Computed values

When cubic table salt (NaCl) [Fm-3m, No. 225] ((110)[1-10] shear loading, all other σij = 0) is calculated with RPBE, the true shear stress τ at γ = 1.4% is 0.17 GPa, the true shear stress τ at γ = 3.5% is 0.43 GPa, the true shear stress τ at γ = 7% is 0.81 GPa, the true shear stress τ at γ = 10.5% is 1.12 GPa and the true shear stress τ at γ = 14% is 1.33 GPa. When cubic ruthenium monosilicide (RuSi) [Pm-3m, No. 221] (constant hydrostatic P = −2 GPa, (110)[001] shear, other σij relaxed, stress and strain referenced to the state under P alone) is calculated with DFT-PBEsol (remark: past the first instability in r2SCAN), the true shear stress τ at γ = 14% is 12.2 GPa, the true shear stress τ at γ = 17.5% is 14.3 GPa, the true shear stress τ at γ = 21% is 15.6 GPa, the true shear stress τ at γ = 24.5% is 16.2 GPa, the true shear stress τ at γ = 28% is 16.5 GPa and the true shear stress τ at γ = 31.5% is 16.4 GPa. We ran DFT (r2SCAN) on hexagonal vanadium disilicide (VSi2) [P6222, No. 180] (C40 crystal, shear plane (0001), shear direction [-12-10], cell otherwise free to relax) and found that its true shear stress τ at γ = 19.2% is 23.8 GPa, its true shear stress τ at γ = 20.1% is 23.9 GPa, its true shear stress τ at γ = 21% is 23.8 GPa and its true shear stress τ at γ = 24.5% is 9.31 GPa. We ran DFT (r2SCAN) on CoAl [Pm-3m] (in shear on (110) along [1-11], other stresses relaxed) (remark: run without spin, though a magnetic state lies lower at the highest stress) and found that its true shear stress τ at γ = 21% is 15.8 GPa, its true shear stress τ at γ = 24.5% is 16.2 GPa, its true shear stress τ at γ = 28% is 16.0 GPa and its true shear stress τ at γ = 31.5% is 15.4 GPa.